Task: estimate the HISS result for O interstitial defect in a low-density amorphous InGaZnO4 network (5.53 g cm⁻³) (at a site where it rests at charge 0 as a peroxide ion, with O bonded to Ga at 1.87 Å, Zn at 1.95 Å, and O bonded to Zn at 1.96 Å, Zn at 2.19 Å) (remark: a learned potential made the glass; not checked against measurements, and a related check on crystals missed; a single hole may be bound too weakly; one site in one model).
Answer: (-/2-) defect level below the bottom of the conduction band 1.18 eV and (-/2-) defect level above the top of the valence band 2.38 eV

Q: What does HISS give for a molecule of O2 occupying an interstice in an amorphous oxide of Ga and Zn in the atomic ratio 1:5 (at a site beside a void where it rests at charge 0 as a triplet O2 molecule, with O bonded to no metal, and O bonded to Zn at 2.46 Å) (remark: a learned potential made the glass; not checked against measurements, and a related check on crystals missed; one site in one model; includes a lasting rearrangement of the glass)?
A: The (0/2-) defect level below the bottom of the conduction band is 1.14 eV, the (0/-) defect level below the bottom of the conduction band is 1.46 eV and the (-/2-) defect level below the bottom of the conduction band is 0.81 eV.

Task: estimate the DD-PBE0 result for H interstitial in amorphous Ga2O3 (mean over samples) (remark: a learned potential made the glass; not checked against measurements).
Answer: (+1/-1) CTL below the CBM (minimum-energy site for each charge, hydridic H only at -1) 0.37 eV and E_c − E(+1/-1), lowest-energy site for each charge state 0.51 eV

Task: estimate the r2SCAN result for a single N-for-O substitution in an amorphous oxide with cation composition In:Ga:Zn = 10:1:1 (at an O site originally bonded to In at 2.09 Å, In at 2.15 Å, In at 2.18 Å) (remark: a learned potential made the glass; not checked against measurements, and a related check on crystals missed; the RPA puts such levels lower in energy; one site in one model).
Answer: (+/-) defect level below the bottom of the conduction band 0.31 eV

Q: What does HSE06 (relaxed in HSE06) give for an O vacancy in amorphous In-Ga-Zn oxide (In:Ga:Zn = 4:1:1) (174-atom sample no. 2) (remark: a learned potential made the glass; not checked against measurements; the RPA puts such levels lower in energy; corrected for the glass's own relaxation)?
A: The E_c − E(+2/0), lowest-energy site for each charge state is -0.32 eV.

Task: estimate the HISS result for O at an interstitial site in amorphous In-Ga oxide (In:Ga = 1:5 at. ratio) (at a site where it rests at charge 0 as a peroxide ion, with O bonded to Ga at 1.89 Å, In at 2.19 Å, and O bonded to Ga at 1.92 Å, Ga at 1.99 Å) (remark: a learned potential made the glass; not checked against measurements, and a related check on crystals missed; a single hole may be bound too weakly; one site in one model; a lower form of another sort isn't counted).
Answer: (0/-) defect level below the bottom of the conduction band 1.25 eV, (-/2-) defect level below the bottom of the conduction band 2.25 eV, (0/-) defect level above the top of the valence band 2.92 eV and (-/2-) defect level above the top of the valence band 1.93 eV

Q: What does r2SCAN give for a single F-for-O substitution in an amorphous oxide with cation composition In:Ga:Zn = 1:1:2 (mean over sites) (remark: a learned potential made the glass; not checked against measurements; some of its traps are shallow in r2SCAN, and may ionise in a larger cell)?
A: The (+/-) defect level below the bottom of the conduction band is -0.72 eV.

Task: estimate the r²SCAN+rVV10 result for Be-for-B substitution in a suspended h-BN monolayer (remark: the conduction band edge is a weakly bound state; such values missed their lab check).
Answer: (0/-) defect level below the bottom of the conduction band 4.13 eV

Task: estimate the HSE06 (relaxed in HSE06) result for interstitial H in amorphous In-Ga-Zn oxide (In:Ga:Zn = 1:2:1) (171-atom sample no. 3) (remark: a learned potential made the glass; not checked against measurements; the RPA puts such levels lower in energy).
Answer: (+1/-1) CTL below the CBM (minimum-energy site for each charge, hydridic H only at -1) -0.70 eV and E_c − E(+1/-1), lowest-energy site for each charge state -0.59 eV

Task: estimate the DD-PBE0 result for a single F-for-O substitution in an amorphous oxide with cation composition In:Ga:Zn = 5:1:3 (at an O site originally bonded to Ga at 1.79 Å, Zn at 1.88 Å, In at 2.10 Å) (remark: a learned potential made the glass; not checked against measurements; one site in one model; includes a lasting rearrangement of the glass).
Answer: (+/-) defect level below the bottom of the conduction band -0.83 eV

Task: estimate the r2SCAN result for a molecule of O2 occupying an interstice in an amorphous oxide of In and Zn in the atomic ratio 5:1 (at a site beside a void where it rests at charge 0 as a triplet O2 molecule, with O bonded to In at 2.64 Å, and O bonded to In at 2.47 Å) (remark: a learned potential made the glass; not checked against measurements, and a related check on crystals missed; one site in one model; includes a lasting rearrangement of the glass).
Answer: (0/2-) defect level below the bottom of the conduction band 0.10 eV and (-/2-) defect level below the bottom of the conduction band -0.10 eV

Task: estimate the HSE06 result for a single F-for-O substitution in an amorphous oxide with cation composition In:Ga:Zn = 1:3:6 (at an O site originally bonded to Ga at 1.83 Å, Zn at 2.04 Å, In at 2.13 Å) (remark: a learned potential made the glass; not checked against measurements; one site in one model).
Answer: (+/-) defect level below the bottom of the conduction band -0.44 eV